Calculated properties

DFT (r2SCAN) predicts that S at the Σ9 (221)[1-10] symmetric tilt grain boundary in fcc Ag (substituting on the most open Ag site, one solute atom per 0.76 nm²) (remark: this method missed its lab check) has a dopant or impurity segregation energy, bulk Ag substitutional site as zero (negative if trapped) of -0.29 eV.